DFT results

Task: estimate the DFT-PBE result for Cs3NbAl2C3 (P-62m).
Answer: cell length a 6.173 Å, unit-cell edge length c 6.226 Å, mass density 4.701 g cm⁻³ and average nearest-neighbor distance 2.553 Å

Task: estimate the DFT-PBE result for TaPb2CGe2 (P3m1).
Answer: cell length a 3.371 Å, unit-cell edge length c 14.01 Å, mass density 9.064 g cm⁻³, average nearest-neighbor distance 2.517 Å, minimum first-shell distance around Pb 2.320 Å and maximum distance from Pb to its first-shell neighbors 3.371 Å

Task: estimate the DFT-PBE result for NbZr3N4 (Cmmm).
Answer: cell length a 6.431 Å, b-axis length 9.093 Å, unit-cell edge length c 3.222 Å, mass density 7.448 g cm⁻³, average nearest-neighbor distance 2.271 Å and minimum first-shell distance around Zr 2.273 Å

Task: estimate the DFT-PBEsol result for ZnHgS2 (P-4m2).
Answer: cell length a 3.941 Å, unit-cell edge length c 5.689 Å, mass density 6.205 g cm⁻³, average nearest-neighbor distance 2.385 Å, minimum first-shell distance around S 2.336 Å and maximum distance from S to its first-shell neighbors 2.531 Å

Q: What does r²SCAN+rVV10 give for WPtS4 (P2/m) (at 1.5 GPa)?
A: The cell length a is 5.282 Å, the b-axis length is 3.396 Å, the unit-cell edge length c is 6.179 Å, the mass density is 7.601 g cm⁻³, the average nearest-neighbor distance is 2.395 Å and the minimum first-shell distance around W is 2.379 Å.

Q: What does DFT-PBE give for GaAl2Sb3 (Imm2) (+2% [010] uniaxial strain)?
A: The cell length a is 4.406 Å, the b-axis length is 13.47 Å, the unit-cell edge length c is 6.163 Å, the mass density is 4.438 g cm⁻³, the average nearest-neighbor distance is 2.697 Å and the minimum first-shell distance around Ga is 2.696 Å.

Task: estimate the DFT (LDA) result for HfWO5 (Pmn21) ((010) in-plane biaxial strain of +1%).
Answer: cell length a 3.850 Å, b-axis length 3.852 Å, unit-cell edge length c 13.26 Å, mass density 7.471 g cm⁻³, average nearest-neighbor distance 1.891 Å and minimum first-shell distance around W 1.781 Å

Q: What does DFT-PBEsol give for AlGaO3 (Cm)?
A: The cell length a is 5.610 Å, the b-axis length is 9.831 Å, the unit-cell edge length c is 5.008 Å, the mass density is 3.480 g cm⁻³, the average nearest-neighbor distance is 1.753 Å and the interaxial angle β in the conventional cell is 90.15 deg.

Q: What does DFT-PBE give for ordered Sr0.5Ba0.5HfO3 (P4/mmm) ((110) in-plane biaxial strain of -0.8%)?
A: The cell length a is 4.164 Å, the unit-cell edge length c is 8.272 Å, the mass density is 7.848 g cm⁻³, the average nearest-neighbor distance is 2.237 Å, the minimum first-shell distance around Ba is 2.925 Å and the maximum distance from Ba to its first-shell neighbors is 2.974 Å.

Q: What does DFT-PBE give for TiO2 (P6222) (at 6 gigapascals)?
A: The cell length a is 5.570 Å, the unit-cell edge length c is 6.263 Å, the mass density is 2.364 g cm⁻³, the average nearest-neighbor distance is 1.795 Å and the avg. NN distance at the Ti site (4 neighbors) is 1.795 Å.
In the lab, TiO2 (rutile, P42/mnm) at ambient pressure shows a density of 4.25 g/cm³ (from X-ray cell).

Task: estimate the DFT-PBE result for a two-dimensional crystal of YInTe2Cl2.
Answer: cell length a 7.915 Å, b-axis length 8.083 Å, average nearest-neighbor distance 2.683 Å and thickness between the outermost atoms 3.537 Å

Task: estimate the DFT-r2SCAN result for B4P2AsSb (Pmm2) (+2% uniaxial strain along [001]).
Answer: cell length a 3.356 Å, b-axis length 6.721 Å, unit-cell edge length c 4.889 Å, mass density 4.545 g cm⁻³, average nearest-neighbor distance 2.038 Å and minimum first-shell distance around P 1.996 Å

Q: What does DFT-PBEsol give for Ga6PAs2Sb3 (Pm)?
A: The cell length a is 7.167 Å, the b-axis length is 4.144 Å, the unit-cell edge length c is 10.14 Å, the mass density is 5.318 g cm⁻³, the average nearest-neighbor distance is 2.471 Å and the interaxial angle β in the conventional cell is 90.10 deg.

Task: estimate the DFT-PBE result for KSn2Cl5 (I4/mcm) (at 1 gigapascals).
Answer: cell length a 7.964 Å, unit-cell edge length c 13.91 Å, mass density 3.416 g cm⁻³, average nearest-neighbor distance 2.768 Å, minimum first-shell distance around K 3.373 Å and maximum distance from K to its first-shell neighbors 3.478 Å

Task: estimate the DFT-r2SCAN result for GeSiCSn (Cm) (at 5 gigapascals).
Answer: cell length a 12.99 Å, b-axis length 3.079 Å, unit-cell edge length c 6.997 Å, mass density 5.624 g cm⁻³, average nearest-neighbor distance 2.070 Å and minimum first-shell distance around Ge 2.374 Å

Task: estimate the DFT-PBEsol result for Sc3In2N5 (I4/mmm).
Answer: cell length a 3.207 Å, unit-cell edge length c 22.76 Å, mass density 6.165 g cm⁻³ and average nearest-neighbor distance 2.228 Å